DFT results

## gallium aluminum indium antimonide (GaAlIn3Sb5) (Cm)
r2SCAN results
electron effective mass: 0.03 m_e

## CsKH2F4 (I422)
r2SCAN results
electron effective mass: 0.53 m_e

## Lu2InSbO6 (R3)
PBEsol results
electron effective mass: 1.49 m_e

## Ca2Cd2SbAsI2 (Fmm2)
MS2 results
electron effective mass: 0.22 m_e

## Mg2SnGe5O8 (Pm)
WC results
electron effective mass: 0.44 m_e

## 2H-molybdenum(IV) telluride
r²SCAN+rVV10 results
electron effective mass: 0.51 m_e

## Sn2GeSiO8 (C2)
mBJ results
electron effective mass: 0.65 m_e

## Mo2S3Se (P21/m)
rev-vdW-DF2 results
remark: doubtful
electron effective mass: 0.60 m_e

## spinel trihafnium tetranitride
r2SCAN results
electron effective mass: 0.29 m_e

## Cs2SnBr3I3 (Fmm2)
PBE results
electron effective mass: 0.35 m_e

## ScNbO4 (Pc)
PBEsol results
electron effective mass: 1.62 m_e

## CaMoO4 (I41/amd)
PBEsol+U results
electron effective mass: 1.12 m_e